- MgZn2O3 in Imm2, (010) surface, 19.4 Å film: LDA ionisation energy 6.47 eV
- Ga3AsSb2 in Imm2, (100) surface, 8.6 Å film: HSE03 ionisation energy 4.96 eV
- γ-lithium aluminium oxide (001), 14.1-Å-thick slab: PBEsol ionisation energy 6.36 eV
- lautite (CuAsS) in Pnma, orthorhombic, (100) slab, 11.2-Å-thick slab: PBE+D3 ionisation energy 4.28 eV
- β-mercury(II) sulfide (110) in F-43m, cubic, 16.7-Å-thick slab: vdW-DF-cx ionisation energy 5.61 eV; vs experiment: HgS (phase not stated): ionisation energy 5.9 eV (photoelectric threshold)
- Al3BN4, sheet: LAK ionisation energy 5.55 eV
- greenockite (cadmium monosulfide), (10-10) slab, 3.6-Å-thick slab: HSE06@PBE ionisation energy 6.47 eV; vs experiment: CdS (P63mc): ionisation energy 7.21 eV
- TlI in Fm-3m, (110) surface, 15.1 Å film: LDA ionisation energy 5.65 eV; vs experiment: TlI (Cmcm): ionisation energy 5.6 eV (photoelectric emission)